crystal; symmetry; theory; frequency of the lowest Γ-point optical mode [cm-1]; frequency of the highest optical mode at q = 0 neglecting LO–TO splitting [cm-1]
Ta7Nb8C16Bi; P-1; r²SCAN; 83; 668